Simulation summary

acetic acid/Rh(111) adsorption system with a clean substrate surface, molecularly adsorbed at 1.01 per nm²
functional: vdW-DF2
closest bonding distance of adsorbate O to surface Rh: 2.25 Å